First-principles data

Au2SnTe [P21/m] | r2SCAN+rVV10 | V/N 23.8 Å3/atom
Ba2MgTaO6 [Fm-3m] | r2SCAN | O-site μ_spin magnitude (incl. SOC) 0.17 μB | total spin magnetic moment with spin-orbit coupling 1.00 μB per formula unit
YGe2 [Cmmm] | r2SCAN | orbital-resolved DOS at EF for Y 4d (eV⁻¹ per Y atom) 0.31 | orbital-resolved DOS at EF for Ge 4s (eV⁻¹ per Ge atom) 0.053 | orbital-resolved DOS at EF for Ge 4p (eV⁻¹ per Ge atom) 0.19
La3RuIn [P-1] | r2SCAN | ΔEf -0.44 eV atom⁻¹
CoFe5(PO4)6 [R3] | r2SCAN+U | magnetization M 0.03 μB per atom
KSb(SO4)2 [P21/c] | r2SCAN | hole effective mass along a direction 13° from [101] 20 m0 | b-axis hole effective mass 23 m0 | hole effective mass along a direction 24° from [10−1] 33 m0
Gd2H2IBr3 [P3m1] | r2SCAN+rVV10 | average Bader volume per Gd atom 16.1 Å³ | average Bader volume per H atom 7.7 Å³ | average Bader volume per I atom 39.9 Å³ | average Bader volume per Br atom 34.0 Å³
ScRu2RhC [P4/mmm] | r2SCAN | free-carrier plasma energy without interband screening 4.27 eV | lowest unscreened intraband plasma energy over electric-field directions 3.62 eV | energy of the lowest plasmon mode 11.82 eV | solar-weighted absorptance of an optically thick sample 48 % | luminous transmittance of a 10 nm thick film 19 % | bandwidth of hyperbolic dispersion 0.00 eV